1. Ga6Se5S in P3m1, at 3 GPa: evGW@r2SCAN theoretical smallest direct gap 2.367 eV
2. K2Na2MgZn3P4 in Fmm2: PBEsol+U theoretical smallest direct gap 1.108 eV
3. BaMg2N2 in P-3m1: DD-RSH-CAM theoretical smallest direct gap 2.469 eV
4. CsPOBrCl3 in P1: DD-r2SCANH theoretical smallest direct gap 5.957 eV